First-principles data

Formula; Space group; Functional; Electron effective mass m* [m₀]
CaPmCuSe3; P21/m; r2SCAN+rVV10; 0.48
Cu₃AsSeS₃; Cm; HSE06 with spin–orbit coupling; 0.38
Ca₅SrBr₁₂; C2/m; r2SCAN+rVV10; 0.97
SnAg₂CsCl₈; P1̄; r2SCAN+rVV10; 0.97
GdY3S6; P21/m; r2SCAN; 0.80
VAuCs₂S₄; Fddd; r2SCAN+rVV10; 3.90
C₁₆H₁₆CuO₄; P1̄; r2SCAN+rVV10; 37.00
PdBaF₄; Fddd; r2SCAN; 7.20
MgBi₂S₄; C2/m; r2SCAN; 0.40
monoclinic La₂SiO₅; -; r2SCAN; 24.00
GaIrTaLi; F4̄3m; r2SCAN; 0.40
OsFeBaO₆; P312; r2SCAN+U; 2.00
Cs₃AtCl₂; P3̄m1; r2SCAN+rVV10; 0.38
HgAg₂I₄; P4̄2m; r2SCAN+rVV10; 0.28
Ca₂Ba₂Sb₂Se; I4/mmm; r2SCAN+rVV10; 0.29
CsLiPuS3; P21/m; r2SCAN+rVV10; 15.00
Rb₃SrP₂O₈; C2/m; r2SCAN; 2.20
AgTlRbF₃; P2₁/m; r2SCAN; 0.89
RbScSe₂O₈; P3̄; r2SCAN; 2.30
PaIn₂LiSe₄; P2/m; r2SCAN+rVV10; 3.50
Al₂S₃; R3̄c; r2SCAN; 0.49
Pb₂PdNiSc₂Li₂; P4̄m2; r2SCAN; 1.10
orthorhombic Cu₃AsS₄; -; r2SCAN; 0.16
CrMnLa₂O₆; P1̄; r2SCAN+U; 0.96
Mo₂EuRbO₈; P4/nnc; r2SCAN; 5.20
C₁₈H₁₃Cl₂N₃OS; P1̄; r2SCAN+rVV10; 10.00
KRb₃Cs₄Br₈; R3̄m; r2SCAN+rVV10; 0.39
UPb₂Na₃Se₆; C2/m; r2SCAN+rVV10; 11.00
AgCu2F8; P21/c; r2SCAN; 15.00
MgMnSc4S8; R3m; r2SCAN; 0.92
C₁₀H₁₈O₄Pb; P1̄; r2SCAN+rVV10; 3.10
PtRb₂I₄Cl₂; C2/m; r2SCAN+rVV10; 0.54